Simulation summary

[ωB97M-V//ωB97X-D3(BJ)] gaseous CF3CFCFCF2 (remark: not checked against measurements): adiabatic electron affinity = 2.08 eV
[rev-vdW-DF2] dissociation of adsorbed SiCl into adsorbed Cl and Si on the Ni-terminated δ-Ni₂Si(100) surface (lattice parameters b < a < c) (remark: the saddle is mainly another motion than the bond's breaking): Si-Cl distance in the transition state (breaking bond) = 2.28 Å, magnitude of the transition state's imaginary frequency (rigid slab) = 20 cm-1, net Bader charge on the adsorbate in the transition state = -0.04 e, zero-point correction to the forward barrier = -0.01 eV
[LDA on PBEsol geometries] Al₃Ru₂ in #139, site-exchange disorder, long-range order parameter 0.50, where 1 is ordered and 0 random (remark: run without spin, though such a defect may be magnetic; a cell changed shape, which a film might not allow): density of states at the Fermi level = 0.50 states/(eV atom), energy above the perfect crystal = 0.272 eV/atom
[ωB97M-V//r2SCAN+rVV10] amorphous Al2O3 with 7.2 OH per nm², reaction HfI4 → HfI3* + I*, 1.11 nm² cell (remark: r2SCAN+rVV10 missed its lab check on barriers; includes a surface proton's move; one patch of a glass that a learned potential made; other bonds change too; the slab has a lower form): activation barrier (from the adsorbed state) = 0.26 eV
[B2GP-PLYP-D3(BJ)//ωB97X-D3(BJ)] the gas-phase dissociative ionization e⁻ + AlMe2(OtBu) → AlMe2 + OtBu⁺ (rearranged) + 2 e⁻ (remark: not checked against measurements): thermochemical threshold energy at 0 K = 10.94 eV
[r2SCAN ΔSCF] monoclinic hafnium oxide in #14, Nb atom occupying a Hf lattice site, charge +1, atom: O with 1 Nb at 1.93 Å and 2 Hf at 2.13 to 2.21 Å, 1.9 Å from the defect (remark: such values missed their lab check): core-level O 1s binding-energy shift (relative to the same site in the perfect crystal) = 0.66 eV, core-level O 1s binding-energy shift (relative to the mean over O's sites in the perfect crystal) = 0.42 eV, initial-state part of the O 1s shift (relative to the same site in the perfect crystal) = 0.94 eV, final-state (screening) part of the O 1s shift (relative to the same site in the perfect crystal) = -0.28 eV
[transition-state theory on rev-vdW-DF2//r2SCAN+rVV10] clean Si(001)-2×1 at an in-plane strain of +1.5%, reaction SiH2Cl2(g) → SiHCl2* + H* (dissociative adsorption) at the two atoms of one dimer (bare Si and bare Si), 2.44 nm² cell (remark: r2SCAN+rVV10 missed its lab check on barriers): log10 of the rate constant of crossing the barrier in s⁻¹ (from the adsorbed state, 800 °C) = 11.4, log10 of the rate constant of crossing the barrier in s⁻¹ (from the adsorbed state, 1000 °C) = 11.5
[ωB97M-V//ωB97X-D3(BJ)] the gas-phase dissociation NbCl⁺ → Nb⁺ + Cl (remark: not checked against measurements; an atom's spin-orbit lowering may be too small): dissociation energy at 0 K = 3.95 eV
[LAK on r2SCAN geometries] amorphous InGaZnO4 of low density (5.53 g/cm³), O atom (bonded to 4 In; 3.43 Å from the defect) at interstitial H (charge +1; as a hydroxyl; nearest metals Zn at 2.5 Å, In at 2.6 Å, In at 2.6 Å, In at 2.7 Å and Ga at 2.9 Å) (remark: such values missed their lab check; a learned potential made the glass): quadrupole coupling C_Q of ¹⁷O = 3.17 MHz
[rev-vdW-DF2] the reaction Hacac* → acac* + H* on Rh(111), Hacac: acetylacetone (enol), acac: acetylacetonate (remark: not checked against measurements): reaction energy (each species adsorbed separately) = -0.11 eV
[PW6B95-D3(BJ)//ωB97X-D3(BJ)] gaseous MoHCl3 (remark: the singlet is spin-contaminated, so the true gap may be twice this): energy of the singlet relative to the triplet = 35.0 kJ/mol
[r2SCAN on HSE06 geometries] hexagonal gallium nitride, Ti atom occupying a Ga lattice site, charge 0, spin 1/2, about Cs symmetry, nucleus: N with 3 Ga at 1.94 Å and 1 Ti at 2.04 Å, 2.04 Å from the atom with the most spin (remark: in a test radical the isotropic part was over 25% off the all-electron value): isotropic ¹⁴N hyperfine coupling a = -2.41 MHz, axial ¹⁴N hyperfine coupling b (A∥ = a + 2b) = 0.73 MHz